fcc Cu(111)/hcp Ru(0001) interface, bottom layer named first, 13:12 surface-cell coincidence, residual strain ≤ 1.4%, close-packed rows at 16° to those of the preceding crystal / r2SCAN (remark: an idealized interface) / bottom Cu net Bader charge per unit interface area: 0.2 e/nm² / Bader charge transfer per unit area, top Ru (positive when this Ru donates electrons): -0.2 e/nm²
the fcc Cu(111) / R-3m CaSi2(11-20) junction, listed from the bottom up, matched at 12:1 surface cells, strained by up to 1.4%, each crystal's close-packed rows turned from the last one's by 1° / r2SCAN (remark: an idealized interface) / bottom Cu net Bader charge per unit interface area: -1.8 e/nm² / net Bader charge per unit area on the top CaSi2: 1.8 e/nm²
fcc Cu(111) / Pnma Rh2Si(010) junction, stacking listed from the bottom, 14:2 coincidence supercell, up to 2.7% strain, close-packed rows aligned / r2SCAN (remark: an idealized interface) / bottom Cu net Bader charge per unit interface area: 0.7 e/nm² / net Bader charge per unit area on the top Rh2Si: -0.7 e/nm²
fcc Cu(111) / one sheet of graphene / fcc Cu(111) junction, listed from the bottom up, strained by up to 1.3%, close-packed rows parallel, the two leads aligned, taking the sheet's zigzag rows / r²SCAN+rVV10 (remark: an idealized interface) / bottom Cu net Bader charge per unit interface area: 0.2 e/nm² / net Bader charge per area of the graphene: -0.4 e/nm² / Bader charge transfer per unit area, top Cu (positive when this Cu donates electrons): 0.2 e/nm²